Calculated properties

According to r2SCAN meta-GGA, N substituting for C (next to 6 Ti) in TaNb4Ti2C7 (space group R-3m) (14.3% N) has a unit-cell edge length a of 3.132 Å, a lattice constant c of 53.64 Å, an average bond length at the dopant site (6 nearest neighbors) of 2.191 Å and a relative change in volume per atom of -0.823 %.